Calculated properties

crystal; theory; remark; reaction enthalpy at 298 K [eV]
reaction 2 Al(CH3)3(g) + 1/2 [NiCl2]2(g) → Ni(s) + 2 Al(CH3)2Cl(g) + 2 CH3(g); ωB97M-V with measured sublimation enthalpies; this method missed its lab check; 0.49